First-principles data

| Crystal | Symmetry | Method | Density [g/cm³] | ΔE vs. competing phases [meV per atom] | Cohesion energy [eV per atom] | Total density of states (TDOS) at E<sub>F</sub> [per eV per atom] |
|---|---|---|---|---|---|---|
| ZrTeI | P-1 | r2SCAN | 5.55 | 48 | 4.13 | 0.11 |